According to revTPSS, MoWV₂Te₈ (space group #156) (-1% biaxial strain in the (0001) plane) has a mean density of states in a window of roughly ±0.4 eV centred on EF of 0.318 states/eV per atom, a near-EF spin polarization of -19.32 % and a largest on-site spin moment of 0.907 μB.

At the PBE+D3 level, CuAgAs₂S₂ (space group #31) shows a mean density of states in a window of roughly ±0.4 eV centred on EF of 0.097 states/eV per atom.

At the DFT-LDA level, NbZrCN (space group #99) shows a mean density of states in a window of roughly ±0.4 eV centred on EF of 0.382 states/eV per atom.

According to DFT (PBE), Pt₃NbS₆Se₂ (space group #10) (at 8 GPa) (remark: doubtful) has a mean density of states in a window of roughly ±0.4 eV centred on EF of 0.360 states/eV per atom.

According to PBEsol+D3(BJ), As₂AlB₃N₆ (space group #156) has a mean density of states in a window of roughly ±0.4 eV centred on EF of 0.183 states/eV per atom.

At the LDA (VWN) level, Cu₇Mo₆ (space group #166) (+3% biaxial strain in the (0001) plane) shows a mean density of states in a window of roughly ±0.4 eV centred on EF of 0.836 states/eV per atom.

At the DFT (PBE) level, lautite (CuAsS) (space group #62) shows a mean density of states in a window of roughly ±0.4 eV centred on EF of 0.096 states/eV per atom.

At the rSCAN level, Sn₄InCuAu₂ (space group #31) shows a mean density of states in a window of roughly ±0.4 eV centred on EF of 0.373 states/eV per atom.